Q: What does HSE06 give for Ca on Hf's site next to Nb on Hf's site in monoclinic HfO2 [P21/c] (charge -2, spin 1/2, about C1 symmetry, nucleus: O with 1 Nb at 2.03 Å and 2 Hf at 2.06 to 2.11 Å, 2.03 Å from the atom with the most spin)?
A: The isotropic hyperfine parameter a for ¹⁷O is 3.19 MHz, the ¹⁷O anisotropic HFCC A_aniso (A∥ = A_iso + 2A_aniso) is -3.79 MHz, the integrated spin magnetization in the atom's Voronoi volume is 0.034 electrons and the atomic p spin population ρp (PAW sphere) is 0.006 electrons.